Within rev-vdW-DF2, TaW$_3$Se$_8$ (space group No. 25) is found to have a volume of 20.9 Å³ per atom.